DFT results

MgZnO$_2$ (Pmc2₁) with 12.5% Sb substitution for Zn (2.6×10²¹ cm⁻³), ordered alloy host, neutral dopants in a periodic supercell, lattice fixed at undoped r2SCAN values, C$_s$ site, without spin-orbit coupling
functional: TASK on r2SCAN geometries
remark: not checked against measurements; the host is distorted throughout the cell; another form is close in energy, and other methods may prefer it
calculated mean energy of the minority-spin Sb s level in the gap (above the valence band edge): 1.37 eV
calculated bottom of the minority-spin Sb s level in the gap (above the valence band edge): 1.14 eV
calculated top of the minority-spin Sb s level in the gap (above the valence band edge): 1.47 eV
filling of the minority-spin Sb s level in the gap: 100 %
share on Sb of the minority-spin Sb s level in the gap: 27 %